We ran DFT-PBEsol on AlNiZr (space group No. 189) (partner: Al(111)) and found that its work of adhesion to Al(111) (PBEsol) is 2.94 J/m2 and its wetting ratio Wad/2γ with Al(111) (PBEsol) is 1.50.